r2SCAN on HSE06 geometries predicts that vanadium (V, which isn't a vacancy) on Al's site in alpha-Al2O3 in R-3c (charge 0, spin 1, about C3 symmetry, nucleus: O with 3 Al at 1.84 to 1.97 Å and 1 V at 1.95 Å, 1.95 Å from the atom with the most spin, mean of 3 alike) has a quadrupole coupling eQVzz/h of ¹⁷O of 1.92 MHz and a net spin on the atom (in its Voronoi cell) of 0.033 electrons.
r2SCAN gives an O atom (bonded to 2 In and 1 Ga; 2.86 Å from the defect) at interstitial H (charge +1; as a hydroxyl; nearest metals Ga at 2.4 Å, In at 2.6 Å, Ga at 2.8 Å, Ga at 2.9 Å and In at 3.0 Å) in amorphous ternary oxide containing indium and gallium in a mole ratio of 2 to 1 (remark: not checked against measurements; a learned potential made the glass; without the cell's charged background, about 0.2 eV higher per unit of positive charge; with the core hole its sign may differ) an initial-state O 1s binding-energy shift (relative to its element's mean in the defect-free film) of -0.47 eV and an initial-state O 1s binding-energy shift (relative to the same atom without the defect) of -0.04 eV.
HSE06 predicts that Ta on Mg's site in Mg3CdTe4 in P-43m (an ordered alloy) has a zero phonon line (electron capture at charge +2) of 2.08 eV, a relaxation energy (electron capture at charge +2) of 0.27 eV, a mean phonon energy (electron capture at charge +2) of 24 meV, a lower bound on the Huang Rhys factor (electron capture at charge +2) of 11.4, a classical barrier to nonradiative capture (electron capture at charge +2) of 3.05 eV and an emission peak if radiative (electron capture at charge +2) of 1.81 eV.
LAK on r2SCAN geometries gives an O atom (bonded to 3 Ga and 1 Zn; 2.90 Å from the defect) at an O vacancy holding two H (charge +2; as one H on metal and a hydroxyl; the missing O was bonded to 2 Ga and 1 Zn; nearest metals Ga at 1.7 Å, Zn at 2.0 Å, Ga at 2.5 Å, Zn at 2.9 Å and Ga at 3.1 Å) in amorphous ternary oxide containing gallium and zinc in a mole ratio of 2 to 1 (remark: such values missed their lab check; a learned potential made the glass; includes a lasting rearrangement of the glass) a quadrupole coupling C_Q of ¹⁷O of -3.42 MHz.